DFT results

Calculations on an O atom (of a hydroxyl; neighbours Ga at 1.98 Å (which has 4 O), In at 2.32 Å (5 O); H at 0.962 Å; 0.96 Å from the defect) at interstitial H (charge -1; as a hydroxyl; nearest metals Ga at 2.6 Å, In at 2.9 Å, In at 3.0 Å, Ga at 3.8 Å and Zn at 3.8 Å) in a-InGaZnO<sub>4</sub> at a low density of 4.75 g/cm³ with LAK on r2SCAN geometries (remark: such values missed their lab check; a learned potential made the glass; metals trap two of the electrons, and in HSE06 such forms are almost never as stable as charge +1) yield a C_Q(¹⁷O) of -7.91 MHz and an EFG tensor asymmetry of 0.46.
Calculations on an O atom (bonded to 1 In and 2 Ga; 3.43 Å from the defect) at an O vacancy (charge 0; the missing O was bonded to 3 In and 1 Ga; nearest metals Ga at 1.7 Å, In at 2.0 Å, In at 2.5 Å, In at 2.7 Å and In at 3.2 Å) in amorphous indium gallium oxide with an atomic In:Ga ratio of 1:1 with LAK on r2SCAN geometries (remark: such values missed their lab check; a learned potential made the glass; it may ionize in a larger cell) yield a C_Q(¹⁷O) of 4.58 MHz.
Calculations on an O atom (bonded to 2 In, 1 Ga and 1 Zn; 3.52 Å from the defect) at interstitial H (charge -1; as a hydroxyl; nearest metals In at 2.6 Å, In at 2.6 Å, Zn at 2.7 Å, In at 2.8 Å and In at 2.8 Å) in amorphous mixed oxide of indium, gallium and zinc in the atomic proportions 4:1:1 with LAK on r2SCAN geometries (remark: such values missed their lab check; a learned potential made the glass; metals trap two of the electrons, and in HSE06 such forms are almost never as stable as charge +1) yield a C_Q(¹⁷O) of 2.31 MHz.
With HSE06 on r2SCAN geometries, we obtain for an O atom (bonded to 1 In, 1 Ga and 1 Zn at 1.80 to 2.11 Å) (the lower in coupling of 2 such) in amorphous In-Ga-Zn oxide (In:Ga:Zn = 3:2:1) (defect-free, quenched sample 2) (remark: such values missed their lab check; a learned potential made the glass) a C_Q(¹⁷O) of -3.82 MHz.
With HSE06 on r2SCAN geometries, we obtain for an O atom (bonded to 2 Ga and 1 Zn; to 2 Ga and 2 Zn without the defect; 3.82 Å from the defect) at interstitial H (charge -1; as H on metal; nearest metals Ga at 1.7 Å, Ga at 1.8 Å, Ga at 3.2 Å, Ga at 3.3 Å and Ga at 3.6 Å) in amorphous gallium zinc oxide with an atomic Ga:Zn ratio of 2:1 (remark: such values missed their lab check; a learned potential made the glass; usually not the lowest form at this charge; includes a lasting rearrangement of the glass) a C_Q(¹⁷O) of 5.65 MHz.
Calculations on an O atom (bonded to 3 In; 3.16 Å from the defect) at an O vacancy (charge 0; the missing O was bonded to 2 In and 2 Zn; nearest metals In at 1.4 Å, Zn at 2.2 Å, Zn at 2.6 Å, Zn at 2.6 Å and In at 2.7 Å) in amorphous mixed oxide of indium, gallium and zinc in the atomic proportions 5:1:6 with LAK on r2SCAN geometries (remark: such values missed their lab check; a learned potential made the glass) yield a C_Q(¹⁷O) of 4.37 MHz.
Calculations on an O atom (bonded to 1 Ga and 3 Zn; 3.37 Å from the defect) at interstitial H (charge +1; as a hydroxyl; nearest metals Ga at 2.3 Å, In at 2.4 Å, Ga at 2.5 Å, Ga at 2.8 Å and In at 3.0 Å) in amorphous mixed oxide of indium, gallium and zinc in the atomic proportions 2:1:1 with r2SCAN meta-GGA (remark: such values missed their lab check; a learned potential made the glass) yield a C_Q(¹⁷O) of -2.77 MHz and an EFG tensor asymmetry of 0.33.
Calculations on an O atom (bonded to 3 In and 1 Ga; 3.51 Å from the defect) at an O vacancy (charge +2; the missing O was bonded to 4 In; nearest metals In at 2.1 Å, In at 2.4 Å, In at 2.6 Å, In at 2.6 Å and Zn at 3.4 Å) in amorphous mixed oxide of indium, gallium and zinc in the atomic proportions 10:1:1 with LAK on r2SCAN geometries (remark: such values missed their lab check; a learned potential made the glass; the sign means little, as η is near 1) yield a C_Q(¹⁷O) of -2.09 MHz.